Computed values

## orthorhombic Zn2In (space group Pmmn, orthorhombic)
AM05+SOC results
DOS near E_F (about ±0.2 eV): 0.351 states/eV per atom

## CoAsTe (space group Pmn21)
r2SCAN meta-GGA results
DOS near E_F (about ±0.2 eV): 0.213 states/eV per atom
VRH shear modulus G: 82.69 GPa
VRH-averaged elastic modulus E: 199.9 GPa
ν_H: 0.209
v_L (polycrystal): 5.343 km s⁻¹
polycrystalline transverse sound velocity: 3.241 km s⁻¹

## cubic WIrGe (space group F-43m, cubic)
DFT-LDA results
DOS near E_F (about ±0.2 eV): 0.748 states/eV per atom
average band velocity magnitude at E_F: 3.678 10⁵ m/s

## ZrPdGeSi (space group Pmn21), on the lattice of ZrNiGeSi
SG4 results
DOS near E_F (about ±0.2 eV): 0.256 states/eV per atom